compound	symmetry	case	functional	remark	result
CoSi2	Fm-3m	In(i)	PBEsol + defect scattering theory	not checked against measurements; may not be converged with the cell's size	dilute-limit defect resistivity per at.% 8.40 μΩ cm per at.%
TiSi2	Fddd	substitutional O (O_Ti) in the off-centre configuration, a < b < c	PBEsol + defect scattering theory	not checked against measurements	direction-averaged residual resistivity per atomic percent in the dilute limit 27.0 μΩ cm per at.%